First-principles data

## Dy5Al3O12 [Ia-3d]
r²SCAN results
shear modulus: 75 GPa
Young's modulus: 195 GPa

## orthorhombic NiGe(111) surface [No. 62], sites: 2
RPA, on RPBE's structures results
adsorption energy of CO in the RPA: -1.35 eV

## shandite-type Pd3Pb2S2
r²SCAN results
net magnetic moment: 0.00 μB per atom

## Ca12CoMn3Zr16O48(001) surface [No. 1], on: cation
r²SCAN results
adsorption energy of H2O on a metal or metalloid ion: -0.82 eV
adsorption energy of NH3 on a metal or metalloid ion: -1.04 eV
adsorption energy of H2O on a metal or metalloid ion less that of NH3: 0.21 eV